DFT results

Crystal  Symmetry  Case  Theory  Remark  Quadrupole coupling eQVzz/h of ⁶⁹Ga [MHz]  Net spin on the atom (in its Voronoi cell) [electrons]
wurtzite GaN  P63mc  interstitial Rh, charge +2, spin 1/2, about Cs symmetry, nucleus: Ga with 4 N at 1.93 to 2.01 Å, 4.14 Å from the atom with the most spin, mean of 2 alike  r2SCAN on HSE06 geometries  -  25.2  0.004
beta-Ga2O3  C2/m  Br on O's site, charge +2, spin 1/2, on the O site with 3 Ga at a mean 1.91 Å, about C1 symmetry, nucleus: Ga with 6 O at 1.92 to 2.16 Å, 2.16 Å from the atom with the most spin  PBEsol on HSE06 geometries  this charge is never the stable one  19.6  0.000